First-principles data

formula; system; functional; Mo–O distance to the leaving group [Å]; imaginary frequency magnitude [cm-1]; r(Mo–F, forming) [Å]; angle between the incoming and leaving groups at the reaction center [deg]
the second transition state in the aqueous cleavage of the Mo-O bond of MoO2(OH)-OMoO2OH (a cluster model of MoO3) by HF2⁻; "4 further explicit waters, etchant at 1 mol/L, a path on which the metal first binds the new group; at this point: Mo-F forms and H transfer"; B3LYP-D4/C-PCM; 1.890; 77; 3.233; 89